DFT results

At the HSE06 hybrid DFT level, a phosphorus-for-calcium substitution in fluorite calcium fluoride (remark: this charge state isn't settled) shows a nearest-neighbour P–Ca distance, charge state -5 of 2.77 Å and a P off-site displacement, q = -5 of 1.31 Å.